Computed values

According to HSE06 with spin–orbit coupling, the interface of MgS<sub>0.3125</sub>Se<sub>0.125</sub>Te<sub>0.5625</sub> with In<sub>0.4375</sub>Ga<sub>0.5625</sub>P<sub>0.3125</sub>Sb<sub>0.6875</sub>, strained to GaSb (110) (remark: this method failed a lab check: barrier for electrons) has an E<sub>c</sub>(second layer) - E<sub>c</sub>(first layer) of -0.887 eV. According to r2SCAN+rVV10, Pnma SrHfO3(010) on P3121 Te(10-10) has an interfacial work of separation of 0.47 J/m², a shortest film–substrate distance of 2.30 Å and an interface dipole of -0.38 eV. According to r2SCAN+rVV10 with HSE06 band edges, hexagonal ScB<sub>2</sub>(11-20) deposited on cubic YN(100) (remark: this method failed a lab check: a barrier's change between two metals on one substrate) has an n-type Schottky barrier of 0.03 eV and a p-type Schottky barrier of 1.04 eV. At the r2SCAN with HSE06 band edges level, a TaNi<sub>2</sub>Ga/AlGaN<sub>2</sub>(0001) Schottky contact (remark: this method failed its lab check) shows an n-type Schottky barrier of 1.33 eV and a p-type Schottky barrier of 2.85 eV. At the r2SCAN+rVV10 level, P6/mmm HfB2(10-11) on Imma Zn2SnO4(100) [spinel (110)] (remark: this method failed a lab check: work of separation) shows an interfacial work of separation of 2.18 J/m². According to r2SCAN+rVV10, a hexagonal Ti<sub>2</sub>AlC(0001)/cubic AuZn(111) stack has an interfacial work of separation of 3.72 J/m², a shortest film–substrate distance of 2.65 Å and a contact potential difference of 0.27 eV. According to r2SCAN+rVV10, Pmc21 ScAlN2(010) [wurtzite (10-10)] on P63/mmc InSe(0001) has an interfacial work of separation of 0.58 J/m², a shortest film–substrate distance of 3.08 Å and an interface dipole of -0.59 eV. At the r2SCAN+rVV10 level, an orthorhombic Ni<sub>2</sub>Si(001)/monoclinic HfS<sub>3</sub>(001) stack (remark: this method failed a lab check: work of separation) shows an interfacial work of separation of 1.44 J/m². According to HSE06 with spin–orbit coupling, the interface of Al<sub>0.375</sub>In<sub>0.625</sub>Sb with AlSb, strained to AlSb (001) has an E<sub>c</sub>(second layer) - E<sub>c</sub>(first layer) of 0.278 eV, an E<sub>v</sub>(first layer) - E<sub>v</sub>(second layer) of 0.440 eV, a calculated band gap E<sub>g</sub> of the first layer of 0.825 eV and a calculated band gap E<sub>g</sub> of the second layer of 1.543 eV. At the r2SCAN+rVV10 with HSE06 band edges level, rhombohedral MoS<sub>2</sub>(0001) grown on rhombohedral ZnSnF<sub>6</sub>(01-12) shows an E<sub>v</sub>(film) - E<sub>v</sub>(substrate) of 5.95 eV and an E<sub>c</sub>(film) - E<sub>c</sub>(substrate) of 1.03 eV. At the r2SCAN level, crystalline Cu on amorphous ZrO2 with 4.5 O/nm² between them (remark: a learned potential made the glass; this method failed its lab check) shows an effective work function of 5.417 eV. At the r2SCAN level, an a-Si<sub>0.6</sub>Hf<sub>0.4</sub>O<sub>2</sub>/single-layer WS<sub>2</sub> gate stack (remark: a learned potential made the glass; this method failed its lab check) shows a density ρ of the insulating film of 4.301 g/cc and an electronic contribution to the insulator's dielectric constant of 2.578. At the r2SCAN level, crystalline TaW on amorphous HfO2 (remark: a learned potential made the glass; this method failed its lab check) shows an effective work function of 3.893 eV. At the r2SCAN with HSE06 band edges level, the largely disordered CaCd–a-ZrO<sub>2</sub> interface (remark: a learned potential made the glass; doubtful) shows a p-type Schottky barrier of 4.357 eV. At the r2SCAN+rVV10 with HSE06 band edges level, a film of tetragonal Cu2ZnGeS4 (110) on monoclinic Lu2SiO5 (20-1) shows an E<sub>v</sub>(film) - E<sub>v</sub>(substrate) of 2.49 eV and an E<sub>c</sub>(film) - E<sub>c</sub>(substrate) of -2.36 eV. According to HSE06 with spin–orbit coupling, the interface of Mg<sub>0.875</sub>Cd<sub>0.125</sub>Se with CdSe<sub>0.0625</sub>S<sub>0.9375</sub>, strained to InP (001) has an E<sub>c</sub>(second layer) - E<sub>c</sub>(first layer) of -0.996 eV, an E<sub>v</sub>(first layer) - E<sub>v</sub>(second layer) of -0.120 eV, a calculated band gap E<sub>g</sub> of the first layer of 3.148 eV and a calculated band gap E<sub>g</sub> of the second layer of 2.033 eV. According to r2SCAN, F as an interstitial at the interface of Si0.5Ge0.5 on Si(110) (1.19×10¹⁴ per cm²) (remark: the alloy is an ordered stand-in) has a relative energy of an interstitial in bulk silicon (main interface site as zero) of 0.05 eV, an E(interstitial at interface) − E(main interface site) of 0.00 eV and a ΔE (main interface site → interstitial site in bulk Si<sub>0.5</sub>Ge<sub>0.5</sub>) of -0.01 eV. At the r2SCAN+rVV10 with HSE06 band edges level, cubic BaSnO<sub>3</sub>(100) grown on InSe(0001) [P6<sub>3</sub>/mmc] shows an E<sub>v</sub>(film) - E<sub>v</sub>(substrate) of -0.86 eV and an E<sub>c</sub>(film) - E<sub>c</sub>(substrate) of 0.60 eV. According to r2SCAN+rVV10 with HSE06 band edges, tetragonal NbP(101) deposited on hexagonal InN(10-10) (remark: this method failed a lab check: a barrier's change between two metals on one substrate) has an n-type Schottky barrier of -0.88 eV and a p-type Schottky barrier of 1.57 eV. According to r2SCAN+rVV10, a tetragonal Si<sub>3</sub>Ge(110) [diamond structure (100)]/orthorhombic Ca<sub>2</sub>SnO<sub>4</sub>(010) stack has an interfacial work of separation of 2.73 J/m², a shortest film–substrate distance of 1.64 Å and an interface dipole of 0.32 eV. According to r2SCAN+rVV10, a cubic Cu(100)/cubic FeS<sub>2</sub>(100) stack (remark: this method failed a lab check: work of separation) has an interfacial work of separation of 1.76 J/m². At the r2SCAN level, the MgPt–a-SiO<sub>2</sub> interface (remark: a learned potential made the glass) shows an effective work function of 3.415 eV, an electrode work function (WF) after interface cleavage of 3.460 eV and an unrelaxed work of separation of 1.111 J/m². At the r2SCAN+rVV10 with HSE06 band edges level, Sb(0001) in contact with GaN(10−10) shows an n-type Schottky barrier of 1.29 eV. According to r2SCAN with HSE06 band edges, the crystalline MoNbN<sub>2</sub>–a-ZrO<sub>2</sub> interface, with 7 interfacial O atoms per nm² (remark: a learned potential made the glass; doubtful) has a p-type Schottky barrier of 2.782 eV. According to r2SCAN+rVV10, Pm-3m TiTc(110) on Pnnm FeP2(010) has a shortest film–substrate distance of 2.24 Å and an interface dipole of -0.62 eV. According to r2SCAN+rVV10, Al(111) on YOF(0001) (rhombohedral oxyfluoride structure) (remark: this method failed a lab check: a work of adhesion's change between two substrates) has an interfacial work of separation of 0.30 J/m², an adhesion energy W<sub>ad</sub> (capped at twice the metal's surface energy) of 0.30 J/m² and an equilibrium wetting angle θ<sub>eq</sub> of 135 °. According to r2SCAN+rVV10, single-layer ZrSe<sub>3</sub> contacted by Zr(10-10) (remark: the sheet didn't stay whole) has an unrelaxed work of separation W<sub>sep</sub> of 5.634 J/m², an out-of-plane spacing between the 2D layer and the electrode of 1.505 Å, a WF of the contact of 3.779 eV and a vacuum-level shift ΔE<sub>vac</sub> upon sheet adsorption of 1.631 eV. At the HSE06 with spin–orbit coupling level, the interface of InSb<sub>0.375</sub>As<sub>0.625</sub> with GaSb<sub>0.8125</sub>As<sub>0.1875</sub>, strained to GaSb (110) shows an E<sub>c</sub>(second layer) - E<sub>c</sub>(first layer) of 0.355 eV, an E<sub>v</sub>(first layer) - E<sub>v</sub>(second layer) of -0.119 eV, a calculated band gap E<sub>g</sub> of the first layer of 0.076 eV and a calculated band gap E<sub>g</sub> of the second layer of 0.312 eV. According to r2SCAN+rVV10, Cmcm LaRh(010) on P63/mmc Ti(10-11) has an interfacial work of separation of 2.75 J/m², a shortest film–substrate distance of 2.45 Å and a contact potential difference of -1.32 eV. According to r2SCAN+rVV10 with dielectric-dependent hybrid r2SCAN band edges, I-42d CdSnP2(110) on I-42d CuAlTe2(110), fit 3 (remark: this method missed its lab check) has an E<sub>v</sub>(film) - E<sub>v</sub>(substrate) of -0.26 eV and an E<sub>c</sub>(film) - E<sub>c</sub>(substrate) of -1.20 eV. At the dielectric-dependent PBE0 level, an a-Lu<sub>0.6</sub>Sr<sub>0.4</sub>O<sub>0.79</sub>N<sub>0.34</sub>/GaN gate stack (remark: a learned potential made the glass) shows a calculated E<sub>g</sub>,ins of 3.030 eV. At the r2SCAN level, the crystalline Be<sub>3</sub>Ni–a-HfSiO<sub>4</sub> interface, with 4.5 interfacial O atoms per nm² (remark: a learned potential made the glass) shows an electrode work function (WF) after interface cleavage of 3.910 eV and an unrelaxed work of separation of 2.582 J/m².